Calculations on interstitial H in BaCu2TeSe (Pnma) with the study of a defect (r2SCAN, against HSE06's band edges) yield a ΔHf of the defect at EF = E_VBM + Eg/2 in its most favorable growth limit of 1.69 eV.
With r2SCAN meta-GGA, we obtain for LiBa2WO6 (Fm-3m, no. 225) an elastic shear modulus of 35 GPa and an E of 93 GPa.